Computed values

HSE12 predicts that Ta3Te2Se4 (space group Cm) (remark: doubtful: it includes the strain energy of another functional's geometry) has an energy of mixing from TaTe2 and TaSe2 in the C2/m structure of 1.439 meV/atom.